First-principles data

formula  case  method  remark  cation interlayer relaxation Δd_1,2 vs. bulk (counted from the surface inward, top and bottom averaged) [%]  cation interlayer relaxation Δd_2,3 vs. bulk (counted from the surface inward, top and bottom averaged) [%]  cation interlayer relaxation Δd_3,4 vs. bulk (counted from the surface inward, top and bottom averaged) [%]  cation interlayer relaxation Δd_4,5 vs. bulk (counted from the surface inward, top and bottom averaged) [%]
t-ZrO2 (100) slab in vacuum (P42/nmc, 8 cation layers)  indexed on a 3.6 × 3.6 × 5.2 Å cell, with 3 H2O taken up on each face per 37 Å² cell  r²SCAN+rVV10  not checked against measurements  -15.6  11.3  -6.3  5.6